Simulation summary

r2SCAN+rVV10 gives NaF(100) deposited on CaTe(100) a work of interfacial separation of 0.517 J/m2, a shortest interatomic distance across the interface of 2.38 Å and a potential step due to the interface dipole of -1.97 eV.
r2SCAN+rVV10 predicts that P6/mmm TaB2(0001) on R-3m CdCl2(0001), fit 2 (remark: this method failed a lab check: work of separation) has a work of interfacial separation of 0.278 J/m2.
r2SCAN+rVV10 with HSE06 band edges predicts that a Rb2O(111)/CsBr(110) stack has a valence band offset ΔEv (positive if lower in the substrate) of 2.54 eV and a conduction band offset ΔEc (positive if lower in the substrate) of -0.279 eV.
r2SCAN+rVV10 gives Fd-3m Si(110) on P31c Si3N4(10-10) a work of interfacial separation of 3.06 J/m2, a shortest interatomic distance across the interface of 1.77 Å and a potential step due to the interface dipole of -1.13 eV.
r2SCAN+rVV10 predicts that Cu(100) deposited on SnF4(001), lattice match 2 has a shortest interatomic distance across the interface of 2.05 Å and a potential step due to the interface dipole of -2.39 eV.
r2SCAN+rVV10 with HSE06 band edges predicts that BaAg5(0001) deposited on SrCl2(111) (remark: this method failed a lab check: a barrier's change between two metals on one substrate) has an electron Schottky barrier of 2.29 eV and a hole Schottky barrier of 4.35 eV.
r2SCAN+rVV10 with HSE06 band edges gives P63/mmc Lu(10-10) on F-43m ZnS(100) (remark: this method failed a lab check: a barrier's change between two metals on one substrate) an electron Schottky barrier of 1.39 eV and a hole Schottky barrier of 2.02 eV.
r2SCAN+rVV10 predicts that P4/mbm Mo3B2(100) on F-43m BAs(100), fit 2 (remark: this method failed a lab check: work of separation) has a work of interfacial separation of 3.54 J/m2.